r2SCAN run on Be2Ge2AsP3 in No. 5 finished: conduction-band polaron mass = 0.42 m₀, m_pol (holes) = 0.36 m₀
r2SCAN run on Ta2O5 in No. 8 finished: conduction-band polaron mass = 10 m₀, m_pol (holes) = 8.8 m₀
r2SCAN run on CoSbS in No. 198 finished: conduction-band polaron mass = 3.4 m₀
r2SCAN run on Al2SeO6 in No. 58 finished: conduction-band polaron mass = 1.2 m₀
r²SCAN+U run on Ni2Sr3O5 in No. 71 finished: conduction-band polaron mass = 1.7 m₀
r²SCAN+rVV10 and r²SCAN run on VO2F in Pnma finished: conduction-band polaron mass = 16 m₀, m_pol (holes) = 9.4 m₀
r2SCAN run on Mo2CuSbO8 in No. 15 finished: conduction-band polaron mass = 3.4 m₀
r2SCAN run on PtMgTeO6 in No. 163 finished: conduction-band polaron mass = 2.1 m₀
r2SCAN run on RhGeSbO6 in No. 163 finished: conduction-band polaron mass = 1.7 m₀, m_pol (holes) = 4.1 m₀
r2SCAN run on DyLiO2 in No. 62 finished: conduction-band polaron mass = 2.1 m₀
r2SCAN run on V2PdO6 in No. 15 finished: conduction-band polaron mass = 3.7 m₀
r2SCAN run on V2TiBi6O16 in No. 5 finished: conduction-band polaron mass = 4.1 m₀